Simulation summary

| Compound | Symmetry | Case | Theory | Remark | Result |
|---|---|---|---|---|---|
| Na5ReO6 | C2/m | holes | HSE06 with spin–orbit coupling | The holes are so heavy that they may hop rather than move in bands, which the calculation assumes | Seebeck coefficient (1e+18 cm⁻³ doping, 600 K) 915 μV K⁻¹; Seebeck coefficient (1e+19 cm⁻³ doping, 600 K) 717 μV K⁻¹; Seebeck coefficient (1e+20 cm⁻³ doping, 600 K) 518 μV K⁻¹; Seebeck coefficient (1e+21 cm⁻³ doping, 600 K) 319 μV K⁻¹ |
| AgHg2BSe4 | I-4 | holes | HSE06 with spin–orbit coupling | - | Seebeck coefficient (1e+18 cm⁻³ doping, 600 K) 589 μV K⁻¹; Seebeck coefficient (1e+19 cm⁻³ doping, 600 K) 405 μV K⁻¹; Seebeck coefficient (1e+20 cm⁻³ doping, 600 K) 248 μV K⁻¹; Seebeck coefficient (1e+21 cm⁻³ doping, 600 K) 132 μV K⁻¹ |
| Zn2GeSiN4 | I-4 | electron carriers | r2SCAN with spin–orbit coupling | - | Seebeck coefficient (1e+18 cm⁻³ doping, 600 K) -414 μV K⁻¹; Seebeck coefficient (1e+19 cm⁻³ doping, 600 K) -223 μV K⁻¹; Seebeck coefficient (1e+20 cm⁻³ doping, 600 K) -76 μV K⁻¹ |
| Ba2TeSe2 | I4/mmm | holes | HSE06 with spin–orbit coupling | - | Seebeck coefficient (1e+18 cm⁻³ doping, 600 K) 673 μV K⁻¹; Seebeck coefficient (1e+19 cm⁻³ doping, 600 K) 476 μV K⁻¹; Seebeck coefficient (1e+20 cm⁻³ doping, 600 K) 288 μV K⁻¹; Seebeck coefficient (1e+21 cm⁻³ doping, 600 K) 110 μV K⁻¹ |
| SmSF | P4/nmm | electron carriers | r2SCAN with spin–orbit coupling | - | Seebeck coefficient (1e+18 cm⁻³ doping, 600 K) -478 μV K⁻¹; Seebeck coefficient (1e+19 cm⁻³ doping, 600 K) -283 μV K⁻¹; Seebeck coefficient (1e+20 cm⁻³ doping, 600 K) -112 μV K⁻¹ |
| Mg2Sn2As3P | C2 | holes | HSE06 with spin–orbit coupling | - | Seebeck coefficient (1e+18 cm⁻³ doping, 600 K) 586 μV K⁻¹; Seebeck coefficient (1e+19 cm⁻³ doping, 600 K) 391 μV K⁻¹; Seebeck coefficient (1e+20 cm⁻³ doping, 600 K) 216 μV K⁻¹; Seebeck coefficient (1e+21 cm⁻³ doping, 600 K) 93 μV K⁻¹ |
| SrCaGeS4 | P2_1/m | holes | r2SCAN with spin–orbit coupling | - | Seebeck coefficient (1e+18 cm⁻³ doping, 600 K) 650 μV K⁻¹; Seebeck coefficient (1e+19 cm⁻³ doping, 600 K) 452 μV K⁻¹; Seebeck coefficient (1e+20 cm⁻³ doping, 600 K) 260 μV K⁻¹; Seebeck coefficient (1e+21 cm⁻³ doping, 600 K) 82 μV K⁻¹ |
| double perovskite Sr2CoNbO6 | Fm-3m | electron carriers | r2SCAN+U with spin–orbit coupling | - | Seebeck coefficient (1e+18 cm⁻³ doping, 600 K) -719 μV K⁻¹; Seebeck coefficient (1e+19 cm⁻³ doping, 600 K) -521 μV K⁻¹; Seebeck coefficient (1e+20 cm⁻³ doping, 600 K) -323 μV K⁻¹; Seebeck coefficient (1e+21 cm⁻³ doping, 600 K) -128 μV K⁻¹ |
| Ga2Al2As2O9 | Pbam | holes | r2SCAN with spin–orbit coupling | - | Seebeck coefficient (1e+18 cm⁻³ doping, 600 K) 823 μV K⁻¹; Seebeck coefficient (1e+19 cm⁻³ doping, 600 K) 625 μV K⁻¹; Seebeck coefficient (1e+20 cm⁻³ doping, 600 K) 426 μV K⁻¹; Seebeck coefficient (1e+21 cm⁻³ doping, 600 K) 227 μV K⁻¹ |
| Na3BeAlSi2O8 | P2_12_12 | holes | r2SCAN with spin–orbit coupling | - | Seebeck coefficient (1e+18 cm⁻³ doping, 600 K) 822 μV K⁻¹; Seebeck coefficient (1e+19 cm⁻³ doping, 600 K) 623 μV K⁻¹; Seebeck coefficient (1e+20 cm⁻³ doping, 600 K) 424 μV K⁻¹; Seebeck coefficient (1e+21 cm⁻³ doping, 600 K) 220 μV K⁻¹ |
| Ca2BN2F | Pnma | holes | r2SCAN with spin–orbit coupling | - | Seebeck coefficient (1e+18 cm⁻³ doping, 600 K) 619 μV K⁻¹; Seebeck coefficient (1e+19 cm⁻³ doping, 600 K) 422 μV K⁻¹; Seebeck coefficient (1e+20 cm⁻³ doping, 600 K) 229 μV K⁻¹; Seebeck coefficient (1e+21 cm⁻³ doping, 600 K) 69 μV K⁻¹ |
| YBi2InO6 | P21/c | electrons | HSE06 with spin–orbit coupling | - | Seebeck coefficient (1e+18 cm⁻³ doping, 600 K) -696 μV K⁻¹; Seebeck coefficient (1e+19 cm⁻³ doping, 600 K) -498 μV K⁻¹; Seebeck coefficient (1e+20 cm⁻³ doping, 600 K) -301 μV K⁻¹; Seebeck coefficient (1e+21 cm⁻³ doping, 600 K) -119 μV K⁻¹ |